DFT (LDA) predicts that NbMoAs4 (P2/m) (remark: doubtful: it includes the strain energy of another functional's geometry) has a heat of formation of -0.4 eV/atom.